r2SCAN+D3(BJ) gives ordered Hf0.25Zr0.75Se3 (space group Cm) a conduction-band effective mass of 0.42 m₀.

PBEsol+D3(BJ) predicts that As1 F4 N2 P1 (space group Cm) has a conduction-band effective mass of 1.30 m₀.

r2SCAN predicts that Cu2 Mg1 Se3 Si1 Te1 (space group Cm) has a conduction-band effective mass of 0.16 m₀.

r2SCAN gives Ag1 Al1 S1 Te1 (space group I2_12_12_1) a conduction-band effective mass of 0.22 m₀.

r2SCAN+D3(BJ)-ATM predicts that Ir1 O4 Ta1 (space group C2/m) has a conduction-band effective mass of 0.62 m₀.

PBEsol gives MgTe (space group Fm-3m) (remark: doubtful) a conduction-band effective mass of 0.21 m₀.

MS1 gives Cu1 Ga1 Se3 Zr1 (space group Cmcm) (remark: doubtful) a conduction-band effective mass of 0.59 m₀.

HSE06 gives Ag1 K1 Li1 O4 V1 (space group I-4) a conduction-band effective mass of 1.03 m₀.

PBEsol predicts that As2 S2 Se2 Sr1 (space group P1) has a conduction-band effective mass of 0.27 m₀.

PBEsol gives F6 Mg1 Mn2 (space group R-3) a conduction-band effective mass of 0.58 m₀.

MS1 gives Nb1 Rb3 S1 Se1 Te2 (space group Cm) a conduction-band effective mass of 1.09 m₀.

rVV10 gives S4 Sb6 Se2 Te3 (space group Cm) (remark: doubtful: the gap is so narrow that the bands may be inverted) a conduction-band effective mass of 0.30 m₀.

r2SCAN+D3(BJ) gives Al2 O11 Si2 Sn2 (space group P-1) a conduction-band effective mass of 0.51 m₀.

r2SCAN gives a two-dimensional (2D) nanosheet of F1 Ga1 S1 (space group Pnnm) (number of layers: 1) a conduction-band effective mass of 0.36 m₀.

r2SCAN+D3(BJ)+SOC gives a two-dimensional (2D) nanosheet of Bi1 In1 S1 (space group C2/m) (2-layer stack) a conduction-band effective mass of 0.19 m₀.

PBEsol gives indium antimonate (InSbO4) (space group Cmmm) a conduction-band effective mass of 0.18 m₀.